First-principles data

Task: estimate the DFT (r2SCAN) result for Ni7Si3 in C2/m.
Answer: DOS near E_F (about ±0.2 eV) 0.513 states/eV per atom

Q: What does HISS give for a (010) slab of orthorhombic ordered CdS₀.₅Se₀.₅ in No. 59 (slab thickness = 11.0 Å)?
A: The computed smallest direct gap is 1.330 eV.

Q: What does r2SCAN+SOC give for a (001) slab of monoclinic Ba₃Au₂Ge₄ in No. 12 (slab thickness = 9.0 Å)?
A: The vacuum work function is 3.2 eV.

Q: What does DFT (r2SCAN) give for the (111) surface of Hf2Ru6C in Fm-3m (18.3 Å film)?
A: The DOS near E_F (about ±0.2 eV) is 0.974 states/eV per atom.

Q: What does TASK give for a neutral Pt vacancy (4-fold site) in Sr2Pt3PdAl4 in P-4m2 (30-atom cell)?
A: The DOS near E_F (about ±0.4 eV) is 0.402 states/eV per atom.

Q: What does hybrid DFT (HSE06) give for the (11-20) surface of Mg4Pd2GaAl in P-6m2 (10.9 Å film) (remark: doubtful: it includes the strain energy of another functional's geometry)?
A: The E_surf is 1.2 J/m².

Task: estimate the DFT (r2SCAN) result for the N_Se defect (next to 3 Mg and 3 Sc) in trigonal MgScSe₂ in No. 164 (1 out of 18).
Answer: DOS near E_F (about ±0.4 eV) 0.313 states/eV per atom

Task: estimate the hybrid DFT (HSE06) result for a (001) slab of monoclinic Ag₂Zn₃Ga₂ in No. 12 (slab thickness = 19.6 Å).
Answer: computed electronic band gap 0.0 eV